Simulation summary

* SnC4 (R3m): PET-OMat-S (machine-learned potential) (remark: without LO-TO splitting) top zone-centre optical mode 1212 cm^-1
* S2 Se2 V1 W1, sheet: PET-OMat-S (machine-learned potential) formation energy from the elements -0.75 eV/atom